Computed values

With r2SCAN, we obtain for a (0 0 1)-oriented surface of ScHfNi2Pb2 [P-4m2] (remark: on the second side of (001), nearest to Ni) a r2SCAN dissociative adsorption energy of CH4 (adjacent fragments) of -0.67 eV.
With r2SCAN, we obtain for LaFeH7 [R3m] a magnetic moment per atom of 0.0 Bohr magnetons per atom.
With an independent-particle absorption spectrum (r2SCAN+rVV10, shifted to HSE06's gap), we obtain for CaZn2As2 [P-3m1] (gap: HSE06, wavelength: 589, thickness: 500) a calculated optical absorption edge minus bandgap of 0.72 eV, a refractive index at a wavelength of 589 nm of 3.75 and a Δn(589 nm) of 0.026.
Calculations on alpha-cesium orthomolybdate [Pnma] with r2SCAN yield a stabilization energy due to electron self-trapping of 1.01 eV, a depth of the electron polaron state below the conduction band minimum of 2.23 eV and a Mo-centered electron polaron level depth of 2.23 eV.